Q: What does r2SCAN give for an O atom (bonded to 1 In and 3 Ga; 3.78 Å from the defect) at interstitial H (charge +1; as a hydroxyl; nearest metals Ga at 2.3 Å, In at 2.4 Å, Ga at 2.5 Å, In at 2.7 Å and Ga at 2.8 Å) in amorphous oxide of In and Ga in the atomic ratio 1:5 (remark: such values missed their lab check; a learned potential made the glass; the sign means little, as η is near 1)?
A: The quadrupole coupling C_Q of ¹⁷O is 2.48 MHz and the field-gradient asymmetry η is 0.91.

Task: estimate the r2SCAN result for an O atom (bonded to 4 In; 2.98 Å from the defect) at an O vacancy (charge +2; the missing O was bonded to 4 In; nearest metals In at 2.3 Å, In at 2.5 Å, In at 2.5 Å, In at 2.7 Å and In at 3.7 Å) in a-In$_{2}$O$_{3}$ (remark: such values missed their lab check; a learned potential made the glass).
Answer: quadrupole coupling C_Q of ¹⁷O 1.88 MHz and field-gradient asymmetry η 0.41

Q: What does r²SCAN with semicore states give for an O atom (bonded to 3 Ga at 1.85 to 1.97 Å) (the lower in coupling of 2 such) in amorphous oxide of Ga and Zn in the atomic ratio 2:1 (quenched, defect-free, sample ID 3) (remark: such values missed their lab check; a learned potential made the glass)?
A: The quadrupole coupling C_Q of ¹⁷O is 4.34 MHz.

Q: What does r²SCAN with semicore states give for an O atom (bonded to 1 In and 2 Ga at 1.84 to 2.12 Å) (the higher in coupling of 2 such) in amorphous oxide of In and Ga in the atomic ratio 1:2 (quenched, defect-free, sample ID 4) (remark: such values missed their lab check; a learned potential made the glass; the sign means little, as η is near 1)?
A: The quadrupole coupling C_Q of ¹⁷O is 4.83 MHz.

Q: What does LAK on r²SCAN geometries give for an O atom (bonded to 1 In and 2 Ga; 3.93 Å from the defect) at an O vacancy holding one H (charge -1; as H on metal; the missing O was bonded to 1 In and 2 Ga; nearest metals In at 1.8 Å, Ga at 1.8 Å, Ga at 2.4 Å, Ga at 3.2 Å and Ga at 3.3 Å) in amorphous InGaZnO_x (In/Ga/Zn molar ratio 1/4/1) (remark: such values missed their lab check; a learned potential made the glass; metals trap two of the electrons, and in HSE06 such forms are almost never as stable as charge +1)?
A: The quadrupole coupling C_Q of ¹⁷O is 5.85 MHz.

Q: What does r2SCAN give for an O atom (bonded to 3 Ga; 2.94 Å from the defect) at an O vacancy (charge +2; the missing O was bonded to 3 Ga; nearest metals Ga at 1.6 Å, Ga at 2.1 Å, Ga at 2.7 Å, Ga at 2.7 Å and In at 3.2 Å) in amorphous InGaZnO$_{4}$ quenched at 3 K/ps (remark: such values missed their lab check; a learned potential made the glass; includes a lasting rearrangement of the glass)?
A: The quadrupole coupling C_Q of ¹⁷O is 5.11 MHz and the field-gradient asymmetry η is 0.85.

Task: estimate the HSE06 on r²SCAN geometries result for an O atom (bonded to 2 In and 2 Ga; 3.30 Å from the defect) at interstitial H (charge +1; as a hydroxyl; nearest metals In at 2.3 Å, Ga at 2.4 Å, Ga at 2.7 Å, In at 3.0 Å and In at 3.2 Å) in amorphous oxide of In and Ga in the atomic ratio 2:1 (remark: such values missed their lab check; a learned potential made the glass; the sign means little, as η is near 1).
Answer: quadrupole coupling C_Q of ¹⁷O -2.17 MHz

Task: estimate the r²SCAN with semicore states result for an O atom (bonded to 3 In at 2.03 to 2.11 Å) in amorphous InGaZnO_x (In/Ga/Zn molar ratio 3/2/1) (quenched, defect-free, sample ID 8) (remark: such values missed their lab check; a learned potential made the glass).
Answer: quadrupole coupling C_Q of ¹⁷O 6.17 MHz